HISS gives intermetallic Hf4Mo3 (#12) an average DOS within approximately ±0.4 eV of the Fermi level of 0.768 states/eV per atom.